Calculated properties

At the HSEsol level, HgZn7S6Te2 (P3m1) shows a calculated widest gap near the Fermi level of 0.908 eV and a calculated gap between filled and empty levels of 0.908 eV. According to RPBE, an iron atom occupying a ruthenium lattice site (FeRu) in Ru2CoNi (Pmmm) (25% Fe) has a density of states within about 0.4 eV of the Fermi level of 1.305 states/eV per atom, a spin polarisation near the Fermi level of -2.90 %, a net spin moment of the cell of 4.812 μB and a largest spin moment on one atom of 2.420 μB. At the GGA-PBE level, Rb2BiSbAl2O7 (P3m1) shows an electron effective mass of 0.76 m_e. At the HSE level, a sheet of PbSb2Te4 shows an ionization potential of 5.3 eV. According to GGA-PBEsol, TiWC(11-20) surface (P3m1) (6.0 Å film) has a density of states within about 0.2 eV of the Fermi level of 0.905 states/eV per atom. At the r²SCAN level, Sc2InAlN4(11-20) surface (R-3m) (4.7 Å film) shows a calculated band gap of 0.7 eV. According to r²SCAN, Cs2S3(100) surface (Cmc21) (15.1 Å film) has an electron affinity of 2.5 eV. At the PBE+D3(BJ) level, a 2D sheet of Cd2HgCl6 (C2/m) (1 layer) shows an ionization potential of 7.7 eV. At the PBE+D3 level, Bi2Sb2Se3Te3 (Cm) shows a calculated band gap of 0.2 eV. According to HSE06@PBE, the (100) surface of argutite (GeO2) (13.3 Å film) has an electron affinity of 6.1 eV. According to r²SCAN, Sn substituting for Nb in InNbO4 (P2/c) (1 in 4) has a net spin moment of the cell of 1 μB and a largest spin moment on one atom of 0.230 μB. At the r²SCAN level, a slab model of the (100) surface of HfSi (about 10 Å thick) shows a work function of 2.7 eV.